crystal; symmetry; system; theory; remark; surface formation energy [J/m2]; observed
ZrO2 (zirconium dioxide); P4_2/nmc; (100) surface, 7.2-Å-thick slab; PBEsol; -; 1.12; ZrO2 (tetragonal, P42/nmc): mean surface energy 0.9 J/m² (powder, nanostructure, surface enthalpy, nanocrystalline, area from XRD crystallite size, oxide melt solution calorimetry)
monoclinic gallium(III) oxide; -; (001) surface, 16.9-Å-thick slab; r2SCAN+D3(BJ); doubtful: it includes the strain energy of another functional's geometry; 1.53; -
AuIn; P4/mmm; (110) surface, 10.7 Å film; revPBE; doubtful: it includes the strain energy of another functional's geometry; 0.20; -
intermetallic IrCo2; C2/c; (001) surface, 10.4-Å-thick slab; PBE; -; 2.19; -
In2GaP3; I-4m2; (100) surface, 8.1 Å film; r2SCAN+D3(BJ); doubtful: it includes the strain energy of another functional's geometry; 0.89; -
stishovite (silica); P4_2/mnm; (001) surface, 4.0-Å-thick slab; PW91; doubtful: it includes the strain energy of another functional's geometry; 2.99; SiO2 (amorphous): mean surface energy 0.259 J/m² (296 K, heat of solution)
L12 FePd3; Pm-3m; (111) surface, 6.7 Å film; MEAM (force field); -; 1.78; -
intermetallic CoFe; Cmmm; (010) surface, 8.1-Å-thick slab; MACE-MPA-0 (machine-learned potential); -; 2.35; -
AlAs2Ga2Sb; I-4m2; (100) surface, 8.4-Å-thick slab; PBE+D3(BJ); doubtful: it includes the strain energy of another functional's geometry; 0.75; -
AlCInTe; R3m; (11-20) surface, 7.1-Å-thick slab; PBEsol; -; 0.43; -
TaNbN2 (tantalum niobium nitride); Imm2; (010) surface, 8.6-Å-thick slab; LDA; -; 3.75; -
Sc2TaNbO8 (scandium tantalum niobium oxide); Immm; (001) surface, 6.8-Å-thick slab; PBE; doubtful: it includes the strain energy of another functional's geometry; 0.30; -
MgCdZn2O4 (magnesium cadmium zinc oxide); Amm2; (010) surface, 3.9-Å-thick slab; LDA; -; 2.89; -
Cu2GeSe3 (copper germanium selenide); Cc; (010) surface, 6.0-Å-thick slab; r2SCAN; -; 0.37; -
In2AlSb3 (indium aluminum antimonide); I-4m2; (100) surface, 4.6-Å-thick slab; PET-OMAD-S (machine-learned potential); -; 0.43; -
HfTiGeSi3; C2; (100) surface, 6.4 Å film; PBE; doubtful: it includes the strain energy of another functional's geometry; 1.66; -
AgHF2; R-3m; (11-20) surface, 5.5 Å film; PBEsol; -; 0.20; -
Ta4WC5 (tantalum tungsten carbide); I4/m; (100) surface, 10.6-Å-thick slab; PET-OMAD-S (machine-learned potential); -; 2.18; -
IPZn2; R3m; (11-20) surface, 4.0-Å-thick slab; PET-MAD-S 1.6 (machine-learned potential); -; 0.29; -
FeB-type manganese monoboride; Pnma; (001) surface, 8.1-Å-thick slab; LDA; doubtful: it includes the strain energy of another functional's geometry; 3.83; -
CoWP (cobalt tungsten phosphide); Pnma; (010) surface, 5.6-Å-thick slab; PBEsol; doubtful: it includes the strain energy of another functional's geometry; 2.80; -
zinc-blende ZnO; -; (110) surface, 6.4-Å-thick slab; PBEsol+D3; -; 1.58; -
intermetallic Au3CuSn4; C2/m; (100) surface, 5.4-Å-thick slab; r2SCAN; doubtful: it includes the strain energy of another functional's geometry; 0.90; -
α-Zr; P63/mmc; (10-10) surface, 11.0 Å film; PBEsol; -; 1.82; Zr (α (hcp), P63/mmc): mean surface energy 1.9 J/m²